{"compound": "PdCu3(100)/NaYS2(10-14)", "method": "r2SCAN+rVV10 with HSE06 band edges", "remark": "this method failed a lab check: a barrier's change between two metals on one substrate", "electron barrier [eV]": 0.827, "hole barrier [eV]": 2.35}
{"compound": "SnBaS3", "space_group": "P2_1/c, no. 14", "method": "HSE", "complexity factor of the electrons in HSE06": 2.5, "electron mass in HSE06, in the lightest direction [mₑ]": 0.45, "electron mass in HSE06, in the heaviest direction [mₑ]": 2.39, "least vertical distance from the electrons' band to the next, near its edge, in HSE06 [eV]": 0.00, "assured complexity factor of the electrons in HSE06": 2.5, "assured density-of-states mass of the electrons in HSE06 [mₑ]": 1.69}
{"compound": "RbBr(100)/BaMg2Bi2(10-11) interface", "method": "r2SCAN+rVV10 with HSE06 band edges", "valence offset (film less substrate) [eV]": -4.47, "conduction offset (film less substrate) [eV]": 0.321}
{"compound": "P63/mmc MoSe2(0001) on R-3m NaInSe2(11-20)", "method": "r2SCAN+rVV10 with HSE06 band edges", "valence offset (film less substrate) [eV]": 0.396, "conduction offset (film less substrate) [eV]": 0.0155}
{"compound": "2D heterostructure CaI2/Bi2Te2S", "method": "HSE06 with r2SCAN's spin-orbit shift", "calculated upper sheet's gap [eV]": 4.65}
{"compound": "ZrN(100) with a Sc2C(01-11) overlayer, lattice match 2", "method": "r2SCAN+rVV10", "work of separation [J/m²]": 3.35, "shortest distance across [Å]": 2.23, "contact potential [eV]": 0.960}
{"compound": "Cs2O(0001)/GaAs(110) interface, lattice match 3", "method": "r2SCAN+rVV10 with HSE06 band edges", "valence offset (film less substrate) [eV]": 0.687, "conduction offset (film less substrate) [eV]": 1.65}
{"compound": "TiO2(101) [P4_2/mnm] with an ilmenite-type CaSnO3(0001) overlayer", "method": "r2SCAN+rVV10", "work of separation [J/m²]": 0.683, "shortest distance across [Å]": 2.46, "interface dipole [eV]": -1.05}